formula & symmetry & functional & result \\
\hline
BaAg$_2$SiTe$_4$(100) surface & I$\bar{4}$2m, tetragonal & the study of adsorption in HSE06+D4 (starting from r²SCAN's structures) & oxygen adsorption energy E$_{ads}$ at the HSE06-D4 level 0.71 eV; sulfur adsorption energy E$_{ads}$ at the HSE06-D4 level 0.08 eV; HSE06-D4 adsorption energy of O relative to that of S 0.63 eV \\
Cr$_2$Si(211) surface & I4/mcm, tetragonal & DFT (r2SCAN) & E$_{vac}$ − E$_F$ 4.46 eV \\